hcp Al (P63/mmc), (10-10) surface, 7.4 Å film by GGA-PBEsol -> γ_surf 0.95 J/m^2 [experiment: Al (Fm-3m): mean surface energy = 1.08 J/m² (solid at melting point)]
tetragonal Sr2TiSnO6 (P4/mbm), (100) surface, 11.3 Å slab by rigid-ion Morse (force field) -> γ_surf 1.66 J/m^2
SrCu2O3 (Pmmn), (100) surface, 7.9 Å film by SevenNet-l3i5 (machine-learned potential) -> γ_surf 0.72 J/m^2
LiGaO2 (P41212), (001) surface, 8.0 Å film by SevenNet-l3i5 (machine-learned potential) -> γ_surf 1.28 J/m^2
AuCu3-type LuGa3, (111) surface, 9.6 Å slab by r2SCAN meta-GGA -> γ_surf 1.02 J/m^2
α-MnTe (P63/mmc), (10-10) surface, 3.7 Å film by GGA-PBE (remark: not the ground state) -> γ_surf 0.44 J/m^2
rhombohedral AgInTe2 (R3m), (11-20) surface, 7.0 Å slab by PET-OMat-S (machine-learned potential) -> γ_surf 0.20 J/m^2
Ag3PS4 (Pmn21), (100) surface, 15.1 Å film by r2SCAN meta-GGA -> γ_surf 0.32 J/m^2
tetragonal LiAlO2 (P41212), (001) surface, 9.4 Å slab by PBEsol+D3(BJ) (remark: doubtful: it includes the strain energy of another functional's geometry) -> γ_surf 2.01 J/m^2
zinc-blende GaAs (F-43m), (110) surface, 16.1 Å film by WC -> γ_surf 0.71 J/m^2 [experiment: surface energy = 0.87 J/m² ((110) face, fracture energy, fracture experiments)]
rock-salt ScC (Fm-3m), (001) surface, 18.5 Å film by WC (remark: doubtful: it includes the strain energy of another functional's geometry) -> γ_surf 1.50 J/m^2
Mg4SSe3 (P-6m2), (11-20) surface, 6.7 Å film by r2SCAN meta-GGA -> γ_surf 0.50 J/m^2
orthorhombic AuCuSn2 (Pnnm), (001) surface, 8.8 Å slab by GGA-PBE -> γ_surf 0.68 J/m^2
orthorhombic Sc2Pt3Si2 (Pbam), (010) surface, 4.3 Å slab by GGA-PBEsol -> γ_surf 1.96 J/m^2
hcp Y, (10-10) surface, 15.6 Å slab by MEAM (force field) -> γ_surf 1.59 J/m^2
monoclinic NaHfGa8 (C2/m), (010) surface, 6.7 Å slab by GGA-PBEsol -> γ_surf 0.72 J/m^2
rhombohedral PbCdTe2 (R-3m), (11-20) surface, 6.6 Å slab by GGA-PBEsol -> γ_surf 0.44 J/m^2
cubic Fe (Fm-3m), (110) surface, 6.0 Å slab by PW91 (remark: doubtful) -> γ_surf 3.42 J/m^2 [experiment: Fe (phase not stated): mean surface energy = 1.95 J/m² (crystal-vapor)]
CuP2 (P21/c), (001) surface, 3.5 Å film by GGA-PBE -> γ_surf 0.79 J/m^2
InGaZnO4 (R3m), (11-20) surface, 8.4 Å film by GGA-PBE -> γ_surf 0.96 J/m^2
cubic Li2AuGa (F-43m), (110) surface, 4.4 Å slab by SevenNet-0 (machine-learned potential) -> γ_surf 0.54 J/m^2
cubic Mo3Ni (Pm-3m), (111) surface, 6.6 Å slab by SevenNet-0 (machine-learned potential) -> γ_surf 2.42 J/m^2
orthorhombic BC2N (P2221), (110) surface, 12.8 Å slab by MACE-MPA-0 (machine-learned potential) -> γ_surf 2.20 J/m^2
rhombohedral ordered ZnS0.6Se0.4 (R3m), (11-20) surface, 5.9 Å slab by GGA-PBE -> γ_surf 0.36 J/m^2